Simulation summary

| Crystal | Symmetry | System | Method | Remark | Result |
|---|---|---|---|---|---|
| tetragonal ordered Sc<sub>0.2</sub>In<sub>0.8</sub>N | I-4m2, #119 | - | r2SCAN | - | hole effective mass m<sub>h</sub>* harmonically averaged over directions 0.613 m_e |
| rhombohedral La1 Na1 Te2 | R-3m, #166 | - | optB88-vdW | without LO-TO splitting | ω<sub>max</sub>(Γ) 166 cm-1 |
| Ta3Tl | P4/mmm | - | GW (G0W0 from PBEsol) | - | calculated VBM–CBM gap 0.00 eV |
| tetragonal Ag1 Cu1 Ge1 Te4 Zn1 | I-4, #82 | -0.75% (001) biaxial strain | LDA | - | near-Fermi-level density of states (DOS, window half-width ≈ 0.2 eV) 0.120 states/eV per atom |